Formula	Space group	Theory	Result
tetragonal Pb2MgH	P4/nmm	linear response in PBEsol	λ_ep 1.26
ferrielectric InCuP2S6	-	r2SCAN, of the electrons alone, at long wavelengths	optical birefringence 0.542; refractive index n 2.537